Simulation summary

According to DD-PBE0 on r2SCAN geometries, an extra nickel atom in phosphosilicate glass with a 1:8 P-to-Si ratio (net charge 0, mean of per-cell minimum-energy sites) (remark: not checked against measurements; the glass is a bond-switching model; this method may prefer other sites) has a solution energy (against a free Ni atom) of -0.82 eV.